Relaxed structures from a DFT study of the aqueous cleavage of the Si-N bond of Si(NH2)2F-N(SiH3)2 (a cluster model of silicon nitride) by water (helped by NH3); 3 further explicit waters

They can include metastable forms and fragments. Learned potentials proposed many of the starting structures.

The reactants' complex (1 F, 21 H, 4 N, 4 O and 3 Si atoms, singlet), relaxed in B3LYP-D4 in a continuum of water:
33
pbc="F F F"
N 0.236 1.295 -0.126
Si 1.229 0.141 -0.906
N 0.255 -1.199 -1.302
F 1.793 0.697 -2.329
N 2.615 -0.207 0.049
Si 3.908 0.954 0.254
Si 2.754 -1.765 0.836
O -1.933 -0.324 -2.941
N -3.229 1.781 0.859
O -1.825 -2.028 0.793
O -3.614 -0.489 -0.683
O -0.698 0.075 2.291
H -0.614 1.588 -0.61
H 0.684 2.113 0.286
H -0.374 -1.586 -0.587
H 0.659 -1.949 -1.864
H 4.185 1.176 1.694
H 5.16 0.488 -0.393
H 3.478 2.229 -0.367
H 1.604 -2.019 1.736
H 2.839 -2.871 -0.148
H 4.006 -1.728 1.631
H -1.743 0.577 -3.244
H -1.125 -0.597 -2.438
H -2.642 1.514 1.653
H -4.082 2.193 1.244
H -2.736 2.533 0.371
H -1.449 -1.351 1.397
H -2.502 -1.533 0.271
H -3.492 0.358 -0.16
H -3.088 -0.364 -1.504
H 0.096 -0.227 2.759
H -0.355 0.523 1.477

The products' complex (1 F, 21 H, 4 N, 4 O and 3 Si atoms, singlet), relaxed in B3LYP-D4 in a continuum of water:
33
pbc="F F F"
N 1.108 -0.686 2.508
Si -0.028 0.639 2.363
N -1.509 -0.645 2.623
F 1.256 1.767 2.177
N 0.228 -0.45 -2.464
Si -1.452 -0.186 -2.741
Si 1.589 0.038 -3.401
O -1.397 -2.758 0.495
N 0.398 2.827 -0.798
O -0.707 0.974 0.89
O -0.633 1.431 3.719
O 1.157 -1.861 0.001
H 2.064 -0.423 2.743
H 0.845 -1.501 3.061
H -1.521 -1.384 1.899
H -1.489 -1.11 3.536
H -1.711 -0.197 -4.204
H -1.963 1.109 -2.214
H -2.234 -1.268 -2.089
H 1.095 0.526 -4.713
H 2.529 -1.094 -3.618
H 2.371 1.132 -2.761
H -0.482 -2.501 0.229
H -1.953 -2.507 -0.258
H 0.443 3.765 -0.395
H -0.144 2.901 -1.661
H 0.47 -0.884 -1.562
H -2.409 -0.162 2.564
H -0.252 1.658 0.31
H -0.117 2.212 3.966
H 1.352 2.581 -1.073
H 1.226 -1.428 0.905
H 1.87 -2.514 -0.037

An intermediate (1 F, 21 H, 4 N, 4 O and 3 Si atoms, singlet), relaxed in B3LYP-D4 in a continuum of water:
33
pbc="F F F"
N 1.202 2.017 0.293
Si 0.266 0.681 -0.29
N 1.863 -0.488 0.187
F -1.091 1.696 -0.504
N 0.419 0.212 -1.985
Si 1.486 1.137 -2.987
Si -0.58 -1.063 -2.596
O -0.337 -3.157 0.861
N -3.239 -0.193 0.899
O 0.913 2.059 3.199
O -0.594 -0.405 0.64
O 0.013 -0.615 3.336
H 2.219 1.992 0.316
H 0.872 2.955 0.078
H 2.724 -0.224 -0.301
H 2.076 -0.474 1.19
H 2.867 1.142 -2.434
H 1.525 0.54 -4.344
H 1.06 2.556 -3.111
H -2.004 -0.869 -2.219
H -0.482 -1.1 -4.075
H -0.168 -2.394 -2.072
H -0.424 -2.183 0.75
H -1.609 -0.271 0.715
H -3.636 -0.963 1.443
H -3.699 -0.208 -0.014
H -3.528 0.673 1.36
H 1.681 -1.465 -0.055
H 0.998 2.081 2.217
H -0.333 -3.502 -0.044
H -0.223 -0.582 2.379
H 0.596 1.147 3.375
H -0.832 -0.732 3.795

An intermediate (1 F, 21 H, 4 N, 4 O and 3 Si atoms, singlet), relaxed in B3LYP-D4 in a continuum of water:
33
pbc="F F F"
N -1.679 -1.235 1.68
Si -1.11 -0.887 -0.188
N -0.62 0.951 0.387
F -2.702 -0.24 -0.399
N -0.671 -0.456 -1.917
Si 0.964 -0.668 -2.414
Si -1.885 0.187 -2.955
O -0.148 0.704 3.428
N 2.989 2.108 0.675
O 2.094 -0.075 2.138
O 0.531 -1.304 0.273
O -1.608 -2.525 -0.496
H -1.379 -2.172 1.961
H -2.698 -1.212 1.768
H -0.56 1.097 1.403
H 0.294 1.208 0.008
H 1.073 -0.325 -3.861
H 1.468 -2.062 -2.286
H 1.929 0.226 -1.714
H -2.398 1.52 -2.532
H -1.312 0.384 -4.316
H -3.063 -0.706 -3.126
H -1.566 -2.727 -1.44
H -0.066 1.595 3.797
H -1.299 -0.585 2.38
H 0.679 -2.259 0.235
H 1.562 -0.567 1.464
H -1.292 1.63 0.024
H 2.431 2.951 0.831
H 2.889 1.869 -0.315
H 2.442 0.72 1.638
H 0.747 0.482 3.051
H 3.966 2.373 0.816

An intermediate (1 F, 21 H, 4 N, 4 O and 3 Si atoms, singlet), relaxed in B3LYP-D4 in a continuum of water:
33
pbc="F F F"
N -0.921 -1.801 -0.304
Si 0.196 -0.683 0.443
N -0.371 0.56 1.534
F 0.439 -1.76 1.766
N 1.892 -0.719 -0.037
Si 3.095 -0.922 1.196
Si 2.373 -0.753 -1.703
O -3.508 -1.933 0.751
N 1.149 2.775 -0.851
O -0.145 0.517 -1.018
O -3.183 0.763 1.292
O -2.726 1.095 -1.37
H -1.088 -1.696 -1.304
H -0.716 -2.781 -0.111
H -0.137 0.432 2.516
H -0.217 1.533 1.276
H 3.34 -2.338 1.578
H 2.74 -0.163 2.419
H 4.385 -0.384 0.686
H 2.546 0.591 -2.312
H 3.691 -1.438 -1.788
H 1.411 -1.517 -2.535
H -2.574 -1.888 0.392
H -3.457 -2.539 1.506
H 2.007 2.64 -0.311
H 0.363 1.438 -0.961
H 1.429 3.127 -1.769
H 0.622 3.524 -0.393
H -1.106 0.735 -1.198
H -3.457 -0.18 1.214
H -2.202 0.692 1.456
H -3 1.061 -0.414
H -2.869 2.012 -1.648

An intermediate (1 F, 21 H, 4 N, 4 O and 3 Si atoms, singlet), relaxed in B3LYP-D4 in a continuum of water:
33
pbc="F F F"
N -0.182 -1.675 -0.588
Si 0.781 -0.517 0.335
N 0.064 0.583 1.509
F 0.879 -1.715 1.633
N 2.551 -0.559 0.162
Si 3.505 -1.155 1.478
Si 3.262 -0.104 -1.348
O -2.896 -1.347 -0.442
N -2.074 1.116 -1.701
O 0.557 0.655 -1.001
O -2.709 0.397 1.729
O -3.206 2.716 0.389
H -0.114 -1.577 -1.6
H -0.012 -2.65 -0.344
H 0.326 0.428 2.481
H 0.12 1.58 1.303
H 4.919 -0.743 1.25
H 3.526 -2.636 1.616
H 3.103 -0.57 2.782
H 4.684 -0.546 -1.344
H 2.615 -0.762 -2.512
H 3.279 1.362 -1.602
H -1.904 -1.547 -0.452
H -3.345 -2.186 -0.617
H -2.459 1.844 -1.064
H -2.203 1.392 -2.678
H -2.571 0.228 -1.51
H 0.907 1.538 -0.816
H -1.048 0.968 -1.489
H -2.952 -0.27 1.051
H -1.709 0.429 1.664
H -3.06 1.918 0.965
H -2.634 3.404 0.761

An intermediate (1 F, 21 H, 4 N, 4 O and 3 Si atoms, singlet), relaxed in B3LYP-D4 in a continuum of water:
33
pbc="F F F"
N 0.82 0.598 2.07
Si 0.606 -0.088 0.275
N 0.317 -0.4 -1.624
F 1.339 1.308 -0.21
N 1.729 -1.411 0.467
Si 3.428 -1.152 0.195
Si 1.071 -2.953 0.935
O -0.802 2.958 2.026
N -2.864 -0.925 -1.145
O -0.961 -0.373 0.631
O -1.902 2.886 -0.29
O -1.503 1.629 -2.478
H 1.786 0.843 2.304
H 0.502 -0.072 2.776
H -0.08 -1.324 -1.819
H 1.189 -0.343 -2.158
H 4.161 -2.412 0.455
H 3.951 -0.088 1.09
H 3.682 -0.72 -1.205
H 0.441 -2.889 2.279
H 0.031 -3.398 -0.027
H 2.165 -3.951 0.963
H -1.664 2.168 -1.605
H -1.265 2.942 1.1
H 0.243 1.46 2.178
H -1.523 2.941 2.672
H -2.81 -1.825 -1.628
H -0.332 0.313 -2.027
H -3.789 -0.877 -0.712
H -2.372 3.714 -0.461
H -2.829 -0.194 -1.861
H -1.099 2.257 -3.095
H -1.664 -0.621 -0.072

An intermediate (1 F, 21 H, 4 N, 4 O and 3 Si atoms, singlet), relaxed in B3LYP-D4 in a continuum of water:
33
pbc="F F F"
N 1.571 -1.004 1.194
Si 0.493 0.505 0.576
N 0.505 1.175 2.436
F -0.846 -0.473 1.03
N 0.481 -0.323 -1.212
Si -1.032 -0.025 -2.118
Si 1.952 0.061 -2.162
O -1.668 -3.013 0.057
N -3.038 2.058 1.099
O -0.476 1.799 0.054
O 1.988 1.313 0.259
O 0.843 -2.897 -0.702
H 2.565 -0.771 1.259
H 1.28 -1.335 2.118
H -0.297 0.841 2.978
H 1.346 0.939 2.971
H -1.145 -1.126 -3.108
H -0.911 1.249 -2.861
H -2.225 -0.041 -1.258
H 1.772 -0.647 -3.459
H 3.149 -0.496 -1.505
H 2.058 1.5 -2.462
H -0.727 -3.083 -0.296
H -1.652 -2.14 0.485
H -3.67 1.363 0.695
H -3.472 2.972 0.947
H 0.562 -1.412 -1.076
H 0.449 2.197 2.426
H -1.398 1.86 0.431
H 1.853 2.233 -0.006
H -3.04 1.9 2.11
H 1.477 -1.827 0.552
H 1.253 -3.349 -1.452

An intermediate (1 F, 21 H, 4 N, 4 O and 3 Si atoms, singlet), relaxed in B3LYP-D4 in a continuum of water:
33
pbc="F F F"
N 0.792 -0.283 1.675
Si -0.143 1.164 1.177
N -0.138 2.008 2.958
F -1.071 2.524 0.613
N -0.266 0.479 -0.803
Si -1.714 1.04 -1.697
Si 1.288 0.739 -1.668
O -2.124 -2.164 0.487
N 1.356 -2.857 -2.338
O -1.631 0.33 1.547
O 1.32 2 0.743
O 0.605 -2.74 0.354
H 1.773 -0.088 1.871
H 0.405 -0.742 2.5
H -0.621 1.433 3.654
H 0.815 2.161 3.3
H -1.916 0.112 -2.837
H -1.431 2.39 -2.225
H -2.917 1.018 -0.848
H 1.13 0.071 -2.989
H 2.407 0.094 -0.963
H 1.482 2.174 -1.94
H -1.196 -2.483 0.39
H -2.005 -1.27 0.888
H 0.678 -2.446 -2.984
H 1.423 -3.849 -2.577
H -0.37 -0.536 -0.676
H -0.602 2.921 2.956
H -2.417 0.877 1.419
H 1.165 2.902 0.436
H 2.263 -2.442 -2.567
H 0.763 -1.833 0.745
H 0.897 -2.708 -0.599

An intermediate (1 F, 21 H, 4 N, 4 O and 3 Si atoms, singlet), relaxed in B3LYP-D4 in a continuum of water:
33
pbc="F F F"
N 1.17 1.97 0.436
Si 0.212 0.657 -0.193
N 1.905 -0.524 0.202
F -1.123 1.734 -0.405
N 0.392 0.28 -1.918
Si 1.44 1.272 -2.867
Si -0.577 -0.99 -2.577
O -0.321 -3.074 0.808
N -3.171 -0.183 0.688
O 0.92 1.882 3.315
O -0.634 -0.436 0.662
O -0.415 -0.585 3.302
H 2.186 1.938 0.42
H 0.845 2.914 0.239
H 2.763 -0.235 -0.276
H 2.117 -0.553 1.203
H 2.832 1.253 -2.34
H 1.468 0.771 -4.264
H 1.009 2.696 -2.894
H -2.013 -0.836 -2.226
H -0.457 -0.986 -4.057
H -0.155 -2.333 -2.093
H -0.422 -2.083 0.713
H -2.037 -0.281 0.671
H -3.606 -1.005 1.118
H -3.526 -0.089 -0.268
H -3.447 0.648 1.219
H 1.72 -1.488 -0.081
H 1.004 1.95 2.332
H -0.236 -3.397 -0.1
H 0.149 -1.349 3.494
H 0.479 1.013 3.438
H -0.472 -0.55 2.301
